Relaxed structures from a DFT study of these cases:
- rock-salt SrO with 8 Ba for Sr in 16 formula units; one quasi-random cell, stress-free
- rock-salt BaO; stress-free

They can include metastable forms, forms that only their symmetry keeps from distorting, and reference structures, such as a clean host or a free molecule. Many lattices were held, and may come from another functional. Learned potentials proposed many of the starting structures, and made any amorphous part.

A crystal, started in the rock salt structure (8 Ba, 16 O and 8 Sr atoms), relaxed in PBEsol with the lattice free:
32
Lattice="5.3013 5.3086 5.3085 5.3171 5.3088 -5.3245 -5.3164 5.3239 -5.3087" pbc="T T T"
Ba 0.001 5.322 -5.31
Sr 2.699 7.976 -5.315
O 5.31 8.037 -5.313
O 2.754 10.542 -5.32
O -0.009 7.983 -5.227
Ba -2.639 5.325 -2.656
O 5.313 5.451 -2.662
Sr -0.004 7.978 -2.656
O 2.643 7.981 -2.66
Sr 5.306 8.011 -2.706
Ba 2.644 10.617 -2.662
O 5.384 10.577 -2.744
Ba 5.34 13.245 -2.662
Sr -0.035 2.662 -2.616
O 2.555 2.664 -2.558
O -0.004 5.336 -2.574
Ba 2.633 5.337 -2.638
O 0.061 7.899 -0.062
O 7.963 10.707 -0.109
Ba 0.004 0.026 -0.02
Sr 2.613 2.703 0.033
Sr 0.023 5.295 -0.002
Ba 5.285 5.313 0.016
Sr 2.651 7.936 -0.006
O 5.225 7.977 0.015
Ba 7.961 7.967 -0.049
O 2.647 10.621 -0.004
O 2.589 5.313 0.063
O 2.647 2.74 2.598
Sr 2.651 5.32 2.627
O 5.223 5.325 2.653
O 2.697 7.909 2.656

A crystal, started in the rock salt structure (8 Ba, 16 O and 8 Sr atoms), relaxed in r2SCAN+rVV10 with the lattice free:
32
Lattice="5.3223 5.3306 5.3306 5.3402 5.3308 -5.3486 -5.3395 5.348 -5.3308" pbc="T T T"
Ba 0.001 5.345 -5.333
Sr 2.71 8.011 -5.338
O 5.333 8.074 -5.338
O 2.768 10.585 -5.343
O -0.007 8.018 -5.247
O 5.41 10.614 -2.76
Ba -2.65 5.35 -2.666
O 5.336 5.47 -2.675
Sr -0.006 8.015 -2.667
O 2.656 8.015 -2.674
Sr 5.327 8.047 -2.718
Ba 2.654 10.662 -2.673
Ba 5.36 13.304 -2.673
Sr -0.038 2.676 -2.624
O 2.563 2.675 -2.568
O -0.005 5.352 -2.581
Ba 2.643 5.362 -2.649
O 0.065 7.928 -0.07
O 7.994 10.759 -0.115
Ba 0.003 0.027 -0.02
Sr 2.622 2.715 0.035
Sr 0.023 5.317 -0.001
Ba 5.308 5.336 0.017
Sr 2.66 7.968 -0.005
O 5.243 8.011 0.009
Ba 7.994 8.001 -0.049
O 2.655 10.671 -0.003
O 2.595 5.338 0.067
O 2.659 2.754 2.604
Sr 2.66 5.343 2.637
O 5.24 5.341 2.664
O 2.713 7.938 2.665

A crystal, started in the rock salt structure (8 Ba, 16 O and 8 Sr atoms), relaxed in LDA with the lattice free:
32
Lattice="5.2439 5.2535 5.2522 5.2621 5.2538 -5.2706 -5.261 5.2708 -5.2525" pbc="T T T"
Ba 0.003 5.266 -5.255
Sr 2.672 7.892 -5.261
O 5.254 7.955 -5.257
O 2.733 10.427 -5.269
O -0.01 7.9 -5.167
Sr 5.249 7.932 -2.68
O 5.33 10.471 -2.72
Sr -0.038 2.633 -2.587
Ba -2.613 5.269 -2.63
Ba 2.607 5.279 -2.616
O 5.257 5.414 -2.634
Sr -0.005 7.895 -2.627
O 2.612 7.899 -2.63
Ba 2.614 10.509 -2.638
Ba 5.28 13.107 -2.635
O 2.521 2.637 -2.525
O -0.005 5.29 -2.542
O 0.061 7.814 -0.061
Ba 7.875 7.88 -0.052
O 7.88 10.6 -0.119
Ba 0.005 0.021 -0.019
Sr 2.584 2.673 0.034
Sr 0.024 5.239 -0.003
Ba 5.232 5.255 0.013
Sr 2.622 7.849 -0.009
O 5.165 7.894 0.021
O 2.62 10.513 -0.009
O 2.561 5.258 0.06
O 2.618 2.715 2.571
Sr 2.623 5.266 2.597
O 5.162 5.277 2.624
O 2.666 7.826 2.628
